We ran BEEF-vdW on rev-vdW-DF2 geometries on an ordered monolayer of the phosphonic acid C8H19O3P (R-PO(OH)2 → RPO3H* + H*, R = octyl, H* on a surface anion) on clean anatase TiO2(101) surface (5.17 molecules per nm², 2 per cell) (remark: this kind of calculation missed its lab check; such changes were mostly too negative; protons moved, so the layer isn't quite the equation's product) and found that its surface-dipole contribution to the work function change on coating (vacuum-level step, no band bending) is -1.40 eV.

When an ordered monolayer of the carboxylic acid C3H6O2 (R-COOH → RCOO* + ½ H2, R = ethyl) on clean Ru(0001) (4.54 molecules per nm², 2 per cell) is calculated with BEEF-vdW on rev-vdW-DF2 geometries (remark: this kind of calculation missed its lab check; such changes were mostly too negative), the WF shift vs. uncoated substrate is -1.47 eV.

We ran BEEF-vdW on rev-vdW-DF2 geometries on an ordered monolayer of the carboxylic acid C7HF5O2 (R-COOH → RCOO* + ½ H2, R = pentafluorophenyl) on bare Cu(111) (3.64 molecules per nm², 2 per cell) (remark: this kind of calculation missed its lab check; such changes were mostly too negative) and found that its WF shift vs. uncoated substrate is 0.42 eV.

When an ordered monolayer of the thiol C10H5F17S (R-SH → RS* + ½ H2, R = 1H,1H,2H,2H-perfluorodecyl) on clean Au(111) (2.75 molecules per nm², 1 per cell) is calculated with r2SCAN+rVV10 on rev-vdW-DF2 geometries (remark: this kind of calculation missed its lab check; without the metal adatoms that real thiolates bind; such changes were mostly too negative; without the herringbone reconstruction), the WF shift vs. uncoated substrate is -0.17 eV.

When an ordered monolayer of the thiol C12H23F3S (R-SH → RS* + ½ H2, R = 12,12,12-trifluorododecyl) on clean W(110) (3.54 molecules per nm², 1 per cell) is calculated with BEEF-vdW on rev-vdW-DF2 geometries (remark: this kind of calculation missed its lab check; such changes were mostly too negative), the WF shift vs. uncoated substrate is -1.45 eV.

We ran optB88-vdW on rev-vdW-DF2 geometries on an ordered monolayer of the phosphonic acid C18H39O3P (R-PO(OH)2 → RPO3H* + ½ H2, R = octadecyl) on clean Ag(111) (3.47 molecules per nm², 1 per cell) (remark: this kind of calculation missed its lab check; such changes were mostly too negative; noisy by about 0.05 eV) and found that its WF shift vs. uncoated substrate is -0.56 eV.

We ran rev-vdW-DF2 on an ordered monolayer of the amine C8H19N (R-NH2 → RNH2*, R = octyl) on unmodified TiN (100) surface (3.2 molecules per nm², 2 per cell) (remark: this kind of calculation missed its lab check; such changes were mostly too negative) and found that its WF shift vs. uncoated substrate is -1.44 eV.

When an ordered monolayer of the carboxylic acid C12H24O2 (R-COOH → RCOO* + H*, R = undecyl, H* on a surface anion) on unmodified Cu2O (111) surface (4.84 molecules per nm², 3 per cell) is calculated with r2SCAN+rVV10 on rev-vdW-DF2 geometries (remark: this kind of calculation missed its lab check; such changes were mostly too negative; a non-stoichiometric surface may be more stable; not every molecule is bonded to the surface; protons moved, so the layer isn't quite the equation's product; includes a rearrangement of the surface), the surface-dipole contribution to the work function change on coating (vacuum-level step, no band bending) is -1.50 eV.

We ran optB88-vdW on rev-vdW-DF2 geometries on an ordered monolayer of the thiol C4H10S (R-SH → RS* + H*, R = butyl, H* on a surface anion) on bare rutile SnO2(110) (4.66 molecules per nm², 2 per cell) (remark: this kind of calculation missed its lab check; sensitive to the slab's thickness; such changes were mostly too negative; the slab's gap closes, so charge may pass between its sides) and found that its surface-dipole contribution to the work function change on coating (vacuum-level step, no band bending) is -2.53 eV.

When an ordered monolayer of the carboxylic acid C3H6O2 (R-COOH → RCOO* + H*, R = ethyl, H* on a surface anion) on bare m-HfO2(-111) surface (4.58 molecules per nm², 2 per cell) is calculated with BEEF-vdW on rev-vdW-DF2 geometries (remark: this kind of calculation missed its lab check; such changes were mostly too negative), the surface-dipole contribution to the work function change on coating (vacuum-level step, no band bending) is -1.41 eV.

We ran r2SCAN+rVV10 on rev-vdW-DF2 geometries on an ordered monolayer of the phosphonic acid C2H7O3P (R-PO(OH)2 → RPO3H* + ½ H2, R = ethyl) on bare Co(0001) (3.81 molecules per nm², 1 per cell) (remark: this kind of calculation missed its lab check; such changes were mostly too negative) and found that its WF shift vs. uncoated substrate is -1.65 eV.

When an ordered monolayer of the alkene C13H26 (Si-H* + R-CH=CH2 → Si-CH2CH2R*, R = undecyl) on H/Si(100)-(2×1) (1 H on each dimer atom) (3.38 molecules per nm², 2 per cell) is calculated with optB88-vdW on rev-vdW-DF2 geometries (remark: this kind of calculation missed its lab check; such changes were mostly too negative), the surface-dipole contribution to the work function change on coating (vacuum-level step, no band bending) is -0.62 eV.